Simulation summary

## Y4OsBr4 (space group C2/c)
r2SCAN+rVV10 results
computed band gap: 0.90 eV

## ClNa, at T = 300 K
r²SCAN results
cubic forces at classical thermal displacements percent of harmonic: 28
four phonon percent of heat carrying phonons scattering: 31
tunnelling percent of conductivity: 3